First-principles data

Compound; Case; Functional; Remark; Elastic constant C44 [GPa]; Elastic constant C55 [GPa]; Elastic constant C66 [GPa]
polar Pca2₁ HfO2 with cation-site fractions of 6.25% Al and 3.12% W; zero stress, single Hf29Al2WO64 SQS, single domain, axis 1 ∥ long axis, axis 3 ∥ P (fluorite reference); r2SCAN+rVV10; not checked against measurements; 91; 82; 124
polar orthorhombic (Pca21) ZrO2 with Eu on 6.25% of the cation sites and compensating vacancies on 1.56% of the O sites; stress-free, one quasi-random Zr30Eu2O63 cell, single domain, axis 1 the long one and 3 along the polarization as counted from fluorite; r2SCAN+rVV10; not checked against measurements; 74; 75; 109